Relaxed structures from a DFT study of Al on Si's site next to a vacancy of O in ZrSiO4 (I41/amd)

They can include metastable forms and reference structures, such as a clean host or a free molecule. Learned potentials proposed many of the starting structures, and made any amorphous part.

A periodic cell (AlO119Si29Zr30, charge +1), relaxed in DD-r2SCAN (25.7% exact exchange):
179
Lattice="-9.8774 3.2925 -8.9279 3.2925 9.8774 8.9279 9.8774 -3.2925 -8.9279" pbc="T T T"
Zr 0.002 0 -17.843
O 0.007 1.213 -15.929
O 1.173 3.312 -14.463
O 1.201 -0.008 -13.801
Zr 3.289 0.015 -13.384
Si -0.035 3.285 -13.384
O 3.274 2.094 -12.972
O 0.02 2.068 -12.331
O -0.051 4.508 -12.335
Zr 0.018 0.004 -11.896
Si 3.276 3.302 -11.903
O 2.088 -0.004 -11.476
O 4.508 0.013 -11.483
Al -3.299 4.099 -11.451
O 2.073 6.593 -11.482
O 4.498 3.302 -10.854
O -4.568 3.178 -10.778
O -2.028 3.175 -10.785
O 2.074 3.304 -10.835
Si 3.301 0.003 -10.414
Zr -6.558 3.285 -10.393
Zr -0.042 3.274 -10.398
Si 3.28 6.591 -10.413
O 6.579 -1.196 -10.001
O 0.006 1.187 -9.988
O 6.586 1.23 -10.007
O -0.026 5.383 -10.009
O -3.293 5.186 -9.81
O -3.288 1.155 -9.306
O 3.294 1.21 -9.348
O 3.28 5.382 -9.349
O 3.273 7.798 -9.342
Si 6.585 0.02 -8.951
Zr -3.3 3.171 -8.907
Zr 3.274 3.299 -8.945
Si -0.025 6.58 -8.933
O -7.805 3.3 -8.488
O -5.375 3.29 -8.454
O -1.221 3.268 -8.462
O 1.207 3.276 -8.5
O 5.366 3.347 -8.542
O 1.215 -0.018 -7.857
O 5.38 0.026 -7.872
O 7.792 0.025 -7.874
O -1.246 6.539 -7.871
O 1.182 6.576 -7.858
O 5.371 6.595 -7.861
Si 6.583 3.373 -7.499
Zr 3.284 0.006 -7.439
Si -6.601 3.306 -7.42
Si 0.005 3.265 -7.43
Zr -3.302 6.623 -7.365
Zr 3.29 6.586 -7.444
O -3.293 4.522 -7.074
O -3.296 2.076 -6.996
O 3.308 2.079 -7.023
O 3.267 4.506 -7.029
O 3.28 8.666 -7.011
O 6.584 2.148 -6.458
O 0.013 2.061 -6.358
O -6.609 4.518 -6.358
O 0.011 4.482 -6.371
O 6.584 4.55 -6.402
O -0.012 8.67 -6.366
O 6.585 -2.049 -6.205
Zr 6.585 0.15 -6.029
Si -3.296 3.323 -5.971
Si 3.283 3.296 -5.965
Zr 0.008 6.532 -5.979
Zr -6.611 6.587 -5.941
Zr 6.586 6.623 -5.945
Si 3.287 9.874 -5.943
O 4.555 -0.055 -5.503
O 8.611 -0.059 -5.504
O 2.114 0.019 -5.53
O -4.503 6.607 -5.521
O -2.083 6.598 -5.521
O 2.073 6.586 -5.531
O 4.498 6.592 -5.532
O -4.505 3.333 -4.903
O -2.085 3.322 -4.904
O 2.08 3.281 -4.888
O 4.502 3.312 -4.918
O 8.668 3.309 -4.919
O -2.07 9.886 -4.876
O 2.067 9.867 -4.88
Si 3.322 -0.002 -4.455
Zr -0.002 3.259 -4.464
Zr 6.584 3.347 -4.545
Si -3.294 6.6 -4.45
Si 3.29 6.587 -4.466
Zr 0.001 9.697 -4.449
O 6.583 1.239 -4.164
O 0.005 5.337 -4.058
O 6.592 5.405 -4.058
O -0.01 1.194 -4.031
O 0.004 7.733 -4.048
O -6.602 7.8 -4.048
O 6.603 7.815 -4.019
O -3.298 1.217 -3.396
O 3.34 1.218 -3.403
O -3.296 5.385 -3.402
O 3.289 5.374 -3.404
O 9.884 5.379 -3.384
O -3.28 7.813 -3.395
O 3.286 7.794 -3.395
Zr -3.293 3.3 -2.991
Zr 3.279 3.292 -2.99
Zr 9.887 3.297 -2.991
Si 0.005 6.516 -2.971
Si 6.599 6.595 -2.969
Zr -3.312 9.901 -2.962
O -1.214 3.28 -2.556
O 1.208 3.279 -2.554
O 5.378 3.352 -2.619
O 7.793 3.356 -2.619
O -1.188 9.92 -2.593
O 1.191 9.912 -2.593
O -5.385 9.875 -2.549
O 1.203 0 -1.897
O -1.21 6.554 -1.927
O 1.218 6.552 -1.919
O 5.389 6.567 -1.9
O 7.798 6.563 -1.882
Si 6.585 3.362 -1.553
Si -0.003 3.281 -1.49
Zr -3.3 6.602 -1.507
Zr 3.301 6.576 -1.492
Zr 9.884 6.597 -1.46
Si 0.002 9.876 -1.496
O 3.309 2.086 -1.074
O 3.312 4.5 -1.065
O -3.275 8.681 -1.071
O 3.284 8.653 -1.065
O -3.304 11.086 -1.061
O 9.854 4.521 -1.041
O 0.005 8.641 -0.464
O -0.003 2.081 -0.411
O 6.591 4.432 -0.373
O 0.003 4.495 -0.428
O 6.594 8.665 -0.42
Si 3.31 3.287 -0.002
Zr 0.009 6.573 -0.013
Zr 6.593 6.601 0.014
Si -3.292 9.883 0.007
Si 3.292 9.859 0.008
O -2.076 6.634 0.387
O 2.092 6.575 0.418
O 4.518 6.58 0.425
O 8.666 6.656 0.486
O 11.079 6.659 0.481
O 2.098 3.295 1.067
O 4.533 3.258 1.054
O -2.08 9.889 1.072
O 2.085 9.86 1.078
Zr 0.009 3.28 1.483
Si 3.301 6.579 1.486
Zr 0.005 9.85 1.508
Si 9.876 6.659 1.561
O -0.015 5.36 1.901
O 6.594 5.388 1.929
O 0.019 7.781 1.889
O 6.578 7.804 1.917
O 3.305 5.365 2.547
O 3.301 7.785 2.557
O -3.31 11.976 2.578
Si 0.009 6.575 2.961
Si 6.59 6.605 2.993
Zr 3.302 9.862 2.99
O -1.204 9.87 3.402
O 1.215 9.866 3.406
O 1.213 6.575 4.033
O 5.378 6.587 4.052
Zr 3.293 6.583 4.463
Si 0.004 9.878 4.474
O 3.294 8.659 4.894
O 6.559 8.66 5.526
Si 3.289 9.865 5.97
O 2.073 9.87 7.037

A periodic cell (AlO119Si29Zr30, net moment 1 μB), relaxed in DD-r2SCAN (25.7% exact exchange):
179
Lattice="-9.8774 3.2925 -8.9279 3.2925 9.8774 8.9279 9.8774 -3.2925 -8.9279" pbc="T T T"
O 0.007 1.211 -15.94
Si -0.003 0 -14.876
O 1.197 3.302 -14.46
O 1.203 -0.005 -13.804
Zr 3.292 -0.002 -13.386
Si -0.013 3.288 -13.39
O 3.284 2.083 -12.969
O -0.001 2.075 -12.328
O -0.02 4.504 -12.333
Zr 0.01 0.005 -11.899
Al -3.295 3.256 -11.917
Si 3.282 3.294 -11.904
O 2.085 -0.006 -11.48
O 4.505 0.002 -11.481
O 2.076 6.588 -11.483
O -4.551 3.244 -10.762
O -2.038 3.245 -10.763
O 2.079 3.295 -10.835
O 4.502 3.297 -10.85
Si 3.296 -0.002 -10.415
Zr -6.562 3.293 -10.392
Zr -0.029 3.291 -10.393
Si 3.284 6.587 -10.415
O 6.585 -1.201 -10.009
O 0.01 1.2 -9.989
O 6.585 1.226 -10.009
O 0.006 5.383 -9.993
O 3.291 1.209 -9.351
O -3.293 1.193 -9.328
O -3.293 5.375 -9.346
O 3.286 5.377 -9.35
O 3.283 7.796 -9.346
Si 6.585 0.013 -8.954
Zr -9.873 3.292 -8.924
Zr -3.295 3.284 -8.945
Zr 3.284 3.294 -8.938
Si 0 6.59 -8.927
O -7.804 3.292 -8.489
O -5.379 3.296 -8.464
O -1.209 3.291 -8.467
O 1.216 3.286 -8.493
O 5.371 3.334 -8.533
O 1.211 -0.01 -7.859
O 5.373 0.009 -7.888
O 7.797 0.011 -7.888
O -1.208 6.583 -7.857
O 1.208 6.588 -7.857
O 5.371 6.582 -7.861
Si 6.583 3.346 -7.476
Zr 3.284 -0.006 -7.443
Si -6.597 3.294 -7.421
Si 0.009 3.284 -7.426
Zr -3.296 6.576 -7.445
Zr 3.294 6.583 -7.438
O -3.292 2.075 -7.01
O 3.308 2.075 -7.018
O -3.291 4.509 -7.01
O 3.287 4.501 -7.019
O 3.284 8.666 -7.011
O 0.014 2.074 -6.359
O 6.584 2.117 -6.445
O -6.604 4.506 -6.357
O 0.015 4.497 -6.362
O 6.583 4.523 -6.38
O 0 8.68 -6.367
O 6.585 -2.06 -6.284
Zr 6.584 0.083 -6.029
Si -3.292 3.292 -5.956
Si 3.294 3.289 -5.956
Zr 0.001 6.567 -5.964
Zr -6.59 6.585 -5.947
Zr 6.586 6.588 -5.94
O 2.091 0.006 -5.53
O 4.519 -0.046 -5.528
O 8.647 -0.046 -5.527
O -4.504 6.592 -5.532
O -2.077 6.592 -5.532
O 2.078 6.586 -5.526
O 4.501 6.586 -5.527
O -4.503 3.293 -4.887
O -2.08 3.291 -4.887
O 2.087 3.285 -4.885
O 4.508 3.294 -4.895
O 8.663 3.297 -4.898
O -2.078 9.884 -4.888
O 2.073 9.884 -4.884
Si 3.302 -0.005 -4.463
Zr 0.005 3.281 -4.459
Zr 6.585 3.263 -4.484
Si -3.291 6.591 -4.471
Si 3.291 6.584 -4.462
Zr -0.002 9.804 -4.466
O 6.584 1.171 -4.194
O -0.004 1.204 -4.033
O 0.003 5.367 -4.048
O 6.589 5.364 -4.036
O -6.593 7.796 -4.045
O 0.004 7.784 -4.04
O 6.592 7.79 -4.032
O -3.293 1.208 -3.396
O 3.31 1.209 -3.404
O -3.293 5.379 -3.409
O 3.296 5.372 -3.398
O 9.874 5.371 -3.392
O -3.285 7.803 -3.405
O 3.284 7.796 -3.397
Zr -3.291 3.295 -2.99
Zr 3.297 3.284 -2.978
Zr 9.872 3.287 -2.979
Si 0.004 6.564 -2.975
Si 6.591 6.574 -2.971
Zr -3.307 9.889 -2.973
O -1.209 3.292 -2.553
O 1.213 3.29 -2.555
O 5.379 3.263 -2.565
O 7.793 3.263 -2.565
O -5.383 9.876 -2.553
O -1.2 9.924 -2.577
O 1.197 9.923 -2.577
O 1.206 -0.003 -1.902
O -1.21 6.577 -1.921
O 1.215 6.575 -1.914
O 5.377 6.583 -1.907
O 7.799 6.58 -1.898
Si 0.003 3.291 -1.488
Si 6.586 3.281 -1.494
Zr -3.296 6.597 -1.507
Zr 3.298 6.581 -1.489
Zr 9.878 6.591 -1.478
Si -0.001 9.89 -1.49
O 3.285 2.086 -1.063
O 3.3 4.503 -1.066
O 9.87 4.515 -1.054
O -3.282 8.678 -1.077
O 3.28 8.663 -1.067
O -3.307 11.087 -1.062
O 0.002 8.66 -0.45
O 0.002 2.083 -0.419
O 0.005 4.504 -0.426
O 6.589 4.5 -0.433
O 6.584 8.665 -0.421
Si 3.292 3.294 0.001
Zr 0.002 6.585 -0.007
Zr 6.586 6.581 0.004
Si -3.294 9.88 0.003
Si 3.291 9.87 0.004
O -2.08 6.624 0.396
O 2.083 6.582 0.422
O 4.504 6.585 0.423
O 8.669 6.63 0.453
O 11.086 6.63 0.452
O 2.081 3.297 1.068
O 4.5 3.292 1.069
O -2.084 9.878 1.068
O 2.083 9.872 1.073
Zr 0.007 3.287 1.486
Si 3.293 6.584 1.488
Si 9.878 6.628 1.522
Zr -0.001 9.88 1.491
O -0.016 5.37 1.907
O 6.589 5.373 1.909
O 0.004 7.793 1.899
O 6.574 7.793 1.911
O 3.291 5.374 2.553
O 3.294 7.793 2.556
O -3.307 11.96 2.572
Si -0.002 6.585 2.969
Si 6.583 6.583 2.976
Zr 3.293 9.872 2.985
O -1.209 9.873 3.4
O 1.212 9.87 3.403
O 1.207 6.583 4.036
O 5.375 6.58 4.044
Zr 3.287 6.583 4.463
Si 0 9.872 4.468
O 3.292 8.663 4.89
O 6.583 8.661 5.526
Si 3.292 9.871 5.962
O 2.076 9.872 7.027

A periodic cell (AlO119Si29Zr30, charge +2, net moment 1 μB), relaxed in r2SCAN:
179
Lattice="-9.9343 3.3114 -8.9818 3.3114 9.9343 8.9818 9.9343 -3.3114 -8.9818" pbc="T T T"
O -0.013 1.224 -16.03
Si -0.016 0.005 -14.957
O 1.18 3.31 -14.543
O 1.194 0.018 -13.871
Si -0.043 3.331 -13.465
Zr 3.3 0.011 -13.445
O 3.3 2.103 -13.043
O -0.074 2.123 -12.373
O 0.012 4.558 -12.41
Zr 0.003 0.018 -11.971
Si 3.311 3.323 -11.976
O 2.085 0.013 -11.538
O 4.522 0.009 -11.545
O 2.099 6.632 -11.544
O 2.1 3.324 -10.897
O 4.533 3.323 -10.912
O -4.638 3.299 -10.759
O -2.105 3.537 -10.827
Si 3.308 0.011 -10.47
Zr 0.024 3.32 -10.458
Si 3.314 6.629 -10.467
Zr -6.688 3.227 -10.346
O 6.615 -1.206 -10.068
O -0.016 1.226 -10.05
O 6.622 1.237 -10.075
O -0.009 5.418 -10.056
O -3.286 1.237 -9.418
O 3.309 1.226 -9.393
O -3.198 5.389 -9.404
O 3.308 5.412 -9.394
O 3.316 7.851 -9.396
Si -0.003 0.01 -8.973
Si 6.623 0.019 -9.015
Zr -3.347 3.291 -8.983
Zr 3.32 3.321 -8.981
Si 0.002 6.634 -8.98
O 5.412 3.374 -8.597
O -7.882 3.296 -8.51
O -5.448 3.3 -8.48
O -1.22 3.297 -8.549
O 1.229 3.297 -8.548
O 1.22 0.006 -7.901
O 5.409 0.027 -7.93
O 7.843 0.022 -7.939
O -1.218 6.633 -7.907
O 1.218 6.614 -7.903
O 5.408 6.599 -7.896
Si 6.645 3.393 -7.561
Zr 3.302 -0.005 -7.495
Si 0 3.291 -7.487
Zr -3.316 6.609 -7.476
Zr 3.315 6.622 -7.476
Si -6.667 3.317 -7.427
O -3.325 2.08 -7.055
O -3.332 4.526 -7.06
O 3.383 2.079 -7.032
O 3.307 4.523 -7.048
O 3.291 8.717 -7.043
O 6.656 2.161 -6.519
O 0.005 2.08 -6.404
O -6.669 4.54 -6.374
O 0.006 4.509 -6.413
O 6.658 4.57 -6.44
O -0.006 8.721 -6.405
O 6.63 -2.064 -6.252
Zr 6.631 0.127 -6.094
Si -3.332 3.305 -5.992
Si 3.345 3.309 -5.973
Zr -6.64 6.628 -5.981
Zr 0.001 6.58 -6.02
Zr 6.624 6.655 -5.972
O 8.663 -0.018 -5.551
O -4.535 6.629 -5.577
O -2.09 6.613 -5.573
O 2.087 6.619 -5.556
O 4.53 6.634 -5.556
O 4.583 -0.167 -5.549
O 2.115 0.058 -5.534
O 8.753 3.322 -4.96
O -4.547 3.306 -4.914
O -2.107 3.305 -4.924
O 2.118 3.269 -4.891
O 4.559 3.365 -4.887
O -2.09 9.932 -4.919
O 2.072 9.934 -4.904
Zr 6.714 3.352 -4.616
Si 3.345 -0.081 -4.509
Zr -0.03 3.283 -4.509
Si -3.315 6.617 -4.508
Si 3.31 6.644 -4.491
Zr -0.006 9.758 -4.484
O 6.552 1.215 -4.273
O -0.022 1.21 -4.059
O 0.019 5.363 -4.083
O -6.63 7.847 -4.074
O 0.004 7.783 -4.079
O 6.59 5.383 -4.039
O 6.634 7.835 -4.048
O 3.666 1.191 -3.472
O -3.317 1.215 -3.412
O -3.32 5.401 -3.438
O 3.324 5.417 -3.413
O 9.937 5.404 -3.41
O -3.298 7.838 -3.436
O 3.297 7.852 -3.409
Al 5.45 1.178 -2.975
Zr -3.324 3.309 -3.009
Zr 9.969 3.321 -3.001
Zr 3.227 3.391 -2.996
Si 0.013 6.558 -2.997
Si 6.625 6.618 -2.98
Zr -3.332 9.917 -2.996
O -1.226 3.304 -2.579
O 1.205 3.289 -2.577
O 7.858 3.352 -2.62
O -5.404 9.927 -2.562
O -1.208 10.005 -2.62
O 1.188 10 -2.624
O 5.455 2.955 -2.537
O 1.214 0.04 -1.926
O -1.209 6.598 -1.948
O 1.234 6.599 -1.935
O 5.402 6.632 -1.915
O 7.84 6.612 -1.899
Si -0.021 3.304 -1.496
Si 6.718 3.294 -1.486
Zr -3.309 6.624 -1.537
Zr 3.324 6.65 -1.482
Zr 9.926 6.636 -1.477
Si -0.006 9.972 -1.516
O 3.265 2.081 -1.108
O 3.347 4.512 -1.099
O 9.936 4.551 -1.053
O -3.285 8.712 -1.092
O 3.296 8.732 -1.074
O -3.335 11.121 -1.048
O 6.585 4.526 -0.467
O 0 8.731 -0.473
O -0.009 2.093 -0.417
O 0.008 4.532 -0.44
O 6.619 8.724 -0.415
Si 3.312 3.288 -0.014
Zr 0.015 6.63 -0.026
Zr 6.624 6.632 0.008
Zr 13.205 6.628 0.024
Si -3.309 9.899 0.015
O 2.107 6.625 0.413
O 4.534 6.627 0.419
O -2.07 6.679 0.369
O 8.709 6.697 0.483
O 11.134 6.693 0.478
O 4.536 3.267 1.049
O 2.096 3.315 1.064
O -2.085 9.942 1.075
O 2.094 9.934 1.083
Zr 0.012 3.309 1.493
Si 3.32 6.624 1.497
Zr 0.005 9.935 1.497
Si 9.923 6.693 1.565
O 0.013 5.403 1.901
O 6.627 5.399 1.907
O 0.031 7.843 1.889
O 6.589 7.841 1.926
O 3.317 5.401 2.56
O 3.33 7.842 2.571
O -3.358 12.031 2.616
Si 0.048 6.628 2.962
Si 6.621 6.612 2.988
Zr 3.301 9.925 3.007
O -1.222 9.919 3.425
O 1.216 9.929 3.421
O 1.245 6.635 4.054
O 5.411 6.606 4.07
Zr 3.322 6.622 4.491
Si -0.002 9.931 4.497
O 3.316 8.714 4.925
O 6.56 8.704 5.595
Si 3.294 9.93 6
O 2.082 9.924 7.084

A periodic cell (AlO119Si29Zr30, charge +1), relaxed in r2SCAN:
179
Lattice="-9.9343 3.3114 -8.9818 3.3114 9.9343 8.9818 9.9343 -3.3114 -8.9818" pbc="T T T"
Zr 0.002 0 -17.951
O 0.007 1.221 -16.026
O 1.181 3.332 -14.551
O 1.21 -0.009 -13.885
Zr 3.309 0.015 -13.465
Si -0.034 3.304 -13.464
O 3.293 2.105 -13.051
O 0.023 2.079 -12.405
O -0.052 4.535 -12.409
Zr 0.019 0.004 -11.968
Si 3.294 3.321 -11.975
O 4.535 0.013 -11.553
O 2.084 6.631 -11.552
O 2.1 -0.005 -11.546
Al -3.318 4.117 -11.521
O -2.038 3.186 -10.854
O 2.086 3.324 -10.9
O 4.525 3.321 -10.919
O -4.595 3.189 -10.847
Si 3.32 0.003 -10.477
Zr -6.596 3.304 -10.456
Zr -0.042 3.292 -10.461
Si 3.299 6.629 -10.476
O 6.617 -1.204 -10.061
O 6.624 1.238 -10.067
O -0.027 5.413 -10.07
O 0.007 1.194 -10.049
O -3.312 5.212 -9.874
O -3.307 1.163 -9.362
O 3.313 1.217 -9.404
O 3.299 5.412 -9.405
O 3.292 7.844 -9.398
Si 6.623 0.02 -9.004
Zr -3.319 3.19 -8.959
Zr 3.293 3.318 -8.999
Si -0.025 6.618 -8.987
O 1.214 3.295 -8.552
O 5.396 3.366 -8.594
O -7.851 3.318 -8.54
O -5.405 3.309 -8.506
O -1.23 3.288 -8.514
O 1.223 -0.019 -7.904
O 5.409 0.026 -7.919
O 7.838 0.025 -7.921
O -1.255 6.576 -7.917
O 1.19 6.614 -7.905
O 5.401 6.632 -7.908
Zr 3.303 0.006 -7.484
Si -6.639 3.325 -7.465
Si 0.005 3.285 -7.475
Si 6.621 3.391 -7.545
Zr 3.309 6.624 -7.489
Zr -3.321 6.662 -7.41
O 3.327 2.09 -7.066
O -3.312 4.55 -7.117
O 3.286 4.533 -7.072
O 3.299 8.716 -7.054
O -3.315 2.087 -7.038
O 6.622 2.157 -6.497
O 0.012 2.072 -6.397
O -6.647 4.545 -6.396
O 0.011 4.509 -6.409
O 6.622 4.575 -6.44
O -0.012 8.719 -6.404
O 6.623 -2.06 -6.244
Zr 6.623 0.149 -6.063
Si -3.314 3.343 -6.006
Si 3.302 3.314 -6.002
Zr -6.649 6.625 -5.977
Zr 0.008 6.57 -6.015
Zr 6.624 6.661 -5.981
Si 3.306 9.931 -5.979
O 2.125 0.02 -5.564
O -4.53 6.645 -5.555
O -2.094 6.636 -5.555
O 2.084 6.625 -5.565
O 4.525 6.63 -5.566
O 4.583 -0.056 -5.535
O 8.659 -0.061 -5.536
O -2.096 3.341 -4.932
O 2.091 3.3 -4.917
O 4.529 3.33 -4.947
O 8.717 3.327 -4.948
O -4.532 3.353 -4.931
O -2.082 9.944 -4.904
O 2.079 9.925 -4.908
Zr 6.621 3.365 -4.572
Si 3.341 -0.002 -4.482
Zr -0.002 3.278 -4.491
Si -3.313 6.638 -4.477
Si 3.308 6.625 -4.493
Zr 0.001 9.756 -4.475
O 6.621 1.246 -4.189
O -0.01 1.202 -4.056
O 0.005 5.368 -4.083
O 6.63 5.436 -4.085
O -6.64 7.846 -4.073
O 0.004 7.78 -4.074
O 6.642 7.861 -4.045
O -3.317 1.226 -3.416
O 3.359 1.225 -3.423
O -3.315 5.415 -3.421
O 3.307 5.404 -3.424
O 9.942 5.409 -3.404
O 3.305 7.84 -3.416
O -3.299 7.859 -3.414
Zr -3.312 3.319 -3.008
Zr 3.298 3.311 -3.008
Zr 9.944 3.316 -3.009
Si 0.005 6.555 -2.989
Si 6.637 6.633 -2.987
Zr -3.332 9.958 -2.98
O -1.222 3.299 -2.572
O 1.216 3.298 -2.57
O 5.407 3.376 -2.635
O 7.839 3.38 -2.636
O -5.415 9.931 -2.565
O -1.196 9.979 -2.608
O 1.2 9.971 -2.609
O 1.21 0.001 -1.908
O -1.217 6.593 -1.938
O 1.226 6.591 -1.93
O 5.419 6.604 -1.912
O 7.844 6.601 -1.893
Si 6.623 3.381 -1.562
Si -0.003 3.301 -1.498
Zr -3.319 6.64 -1.516
Zr 3.321 6.613 -1.501
Zr 9.941 6.634 -1.468
Si 0.002 9.934 -1.505
O 3.329 2.097 -1.081
O 3.33 4.528 -1.072
O -3.294 8.73 -1.079
O 3.303 8.701 -1.072
O -3.324 11.15 -1.068
O 9.912 4.548 -1.047
O 0.005 8.691 -0.466
O -0.003 2.093 -0.413
O 0.003 4.523 -0.43
O 6.628 4.457 -0.374
O 6.632 8.714 -0.422
Si 3.329 3.306 -0.002
Zr 0.009 6.612 -0.013
Zr 6.631 6.638 0.014
Si -3.311 9.939 0.007
Si 3.311 9.915 0.008
O 2.103 6.614 0.419
O 4.545 6.617 0.427
O -2.087 6.671 0.389
O 8.715 6.693 0.488
O 11.144 6.697 0.483
O 2.109 3.314 1.074
O 4.56 3.277 1.062
O -2.091 9.945 1.08
O 2.096 9.918 1.085
Zr 0.01 3.299 1.492
Si 3.32 6.617 1.494
Zr 0.005 9.907 1.517
Si 9.933 6.697 1.57
O -0.015 5.39 1.912
O 6.633 5.418 1.941
O 0.019 7.827 1.9
O 6.615 7.85 1.928
O 3.324 5.395 2.563
O 3.32 7.831 2.573
O -3.329 12.044 2.594
Si 0.008 6.613 2.979
Si 6.628 6.644 3.011
Zr 3.321 9.919 3.008
O -1.212 9.927 3.421
O 1.223 9.923 3.425
O 1.221 6.613 4.058
O 5.408 6.625 4.077
Zr 3.311 6.621 4.49
Si 0.004 9.935 4.501
O 3.313 8.709 4.923
O 6.594 8.709 5.56
Si 3.308 9.922 6.006
O 2.083 9.927 7.08

A periodic cell (AlO119Si29Zr30, net moment 1 μB), relaxed in r2SCAN:
179
Lattice="-9.9343 3.3114 -8.9818 3.3114 9.9343 8.9818 9.9343 -3.3114 -8.9818" pbc="T T T"
O 0.008 1.219 -16.037
Si -0.003 0 -14.965
O 1.205 3.321 -14.548
O 1.211 -0.005 -13.887
Zr 3.311 -0.002 -13.467
Si -0.012 3.307 -13.471
O 3.303 2.094 -13.048
O 0 2.087 -12.401
O -0.019 4.531 -12.407
Zr 0.01 0.005 -11.97
Al -3.314 3.271 -11.992
Si 3.301 3.313 -11.976
O 2.096 -0.007 -11.55
O 4.532 0.002 -11.551
O 2.086 6.626 -11.553
O 2.091 3.314 -10.901
O 4.529 3.316 -10.915
O -4.578 3.261 -10.828
O -2.049 3.262 -10.829
Si 3.315 -0.002 -10.478
Zr -6.6 3.312 -10.454
Zr -0.029 3.31 -10.456
Si 3.302 6.625 -10.477
O 6.623 -1.209 -10.07
O 0.011 1.208 -10.05
O 6.623 1.234 -10.07
O 0.005 5.413 -10.054
O -3.312 1.201 -9.384
O 3.31 1.217 -9.407
O -3.312 5.404 -9.403
O 3.304 5.407 -9.406
O 3.301 7.842 -9.402
Si 6.623 0.013 -9.008
Zr -9.93 3.311 -8.978
Zr -3.314 3.303 -8.999
Zr 3.303 3.313 -8.992
Si 0 6.628 -8.981
O 5.4 3.353 -8.585
O -7.85 3.311 -8.541
O -5.409 3.315 -8.517
O -1.217 3.31 -8.52
O 1.224 3.304 -8.545
O 1.219 -0.01 -7.906
O 5.402 0.009 -7.935
O 7.843 0.011 -7.935
O -1.216 6.62 -7.905
O 1.216 6.625 -7.904
O 5.402 6.62 -7.908
Zr 3.303 -0.006 -7.487
Si -6.634 3.313 -7.467
Si 0.009 3.303 -7.471
Si 6.621 3.365 -7.522
Zr -3.315 6.614 -7.49
Zr 3.313 6.621 -7.483
O -3.311 2.086 -7.053
O 3.327 2.086 -7.061
O -3.31 4.536 -7.053
O 3.306 4.528 -7.063
O 3.303 8.715 -7.054
O 6.622 2.128 -6.483
O 0.013 2.085 -6.397
O -6.641 4.533 -6.395
O 0.015 4.524 -6.401
O 6.621 4.55 -6.417
O 0 8.728 -6.405
O 6.622 -2.071 -6.32
Zr 6.622 0.083 -6.063
Si -3.31 3.311 -5.992
Si 3.313 3.308 -5.992
Zr -6.627 6.623 -5.983
Zr 0.001 6.605 -6.001
Zr 6.624 6.626 -5.976
O 2.102 0.006 -5.564
O 4.547 -0.047 -5.56
O 8.696 -0.046 -5.56
O -4.531 6.63 -5.566
O -2.088 6.629 -5.566
O 2.089 6.623 -5.561
O 4.528 6.624 -5.561
O -4.529 3.312 -4.916
O -2.091 3.31 -4.916
O 2.098 3.304 -4.914
O 4.534 3.313 -4.925
O 8.712 3.316 -4.927
O -2.089 9.942 -4.916
O 2.084 9.942 -4.913
Si 3.321 -0.005 -4.49
Zr 0.005 3.299 -4.486
Zr 6.623 3.282 -4.512
Si -3.31 6.629 -4.498
Si 3.31 6.622 -4.489
Zr -0.002 9.859 -4.493
O 6.622 1.181 -4.217
O -0.004 1.211 -4.058
O 0.003 5.397 -4.073
O 6.627 5.394 -4.061
O -6.631 7.842 -4.07
O 0.004 7.828 -4.065
O 6.63 7.836 -4.057
O -3.312 1.216 -3.416
O 3.328 1.217 -3.424
O -3.311 5.409 -3.429
O 3.315 5.402 -3.418
O 9.931 5.401 -3.412
O -3.303 7.849 -3.425
O 3.303 7.842 -3.417
Zr -3.31 3.314 -3.007
Zr 3.316 3.303 -2.996
Zr 9.929 3.306 -2.997
Si 0.004 6.601 -2.992
Si 6.629 6.612 -2.989
Zr -3.327 9.946 -2.991
O -1.217 3.311 -2.569
O 1.221 3.309 -2.571
O 5.408 3.282 -2.581
O 7.839 3.283 -2.581
O -5.413 9.933 -2.569
O -1.208 9.983 -2.593
O 1.206 9.981 -2.593
O 1.214 -0.003 -1.913
O -1.217 6.614 -1.932
O 1.223 6.613 -1.925
O 5.407 6.621 -1.919
O 7.844 6.618 -1.909
Si 0.003 3.31 -1.497
Si 6.624 3.3 -1.503
Zr -3.315 6.635 -1.516
Zr 3.317 6.618 -1.498
Zr 9.935 6.629 -1.486
Si -0.001 9.947 -1.499
O 3.304 2.097 -1.07
O 3.318 4.53 -1.073
O 9.927 4.542 -1.061
O -3.301 8.727 -1.084
O 3.299 8.712 -1.074
O -3.326 11.151 -1.069
O 0.003 8.709 -0.453
O 0.002 2.095 -0.421
O 0.005 4.531 -0.428
O 6.627 4.526 -0.435
O 6.622 8.714 -0.423
Si 3.311 3.313 0.001
Zr 0.002 6.623 -0.007
Zr 6.625 6.619 0.004
Si -3.313 9.936 0.003
Si 3.31 9.927 0.004
O 2.094 6.62 0.423
O 4.531 6.623 0.424
O -2.091 6.662 0.398
O 8.718 6.669 0.456
O 11.15 6.669 0.455
O 2.092 3.316 1.075
O 4.527 3.311 1.076
O -2.095 9.935 1.075
O 2.095 9.929 1.08
Zr 0.007 3.306 1.495
Si 3.312 6.622 1.497
Si 9.935 6.667 1.532
Zr -0.001 9.937 1.5
O -0.016 5.4 1.918
O 6.627 5.402 1.92
O 0.004 7.838 1.909
O 6.612 7.839 1.922
O 3.31 5.404 2.569
O 3.313 7.839 2.572
O -3.326 12.028 2.588
Si -0.002 6.623 2.987
Si 6.621 6.621 2.994
Zr 3.312 9.929 3.003
O -1.217 9.93 3.42
O 1.22 9.927 3.423
O 1.215 6.621 4.061
O 5.404 6.617 4.069
Zr 3.305 6.621 4.49
Si 0 9.929 4.495
O 3.311 8.712 4.919
O 6.62 8.71 5.561
Si 3.31 9.928 5.998
O 2.087 9.929 7.07
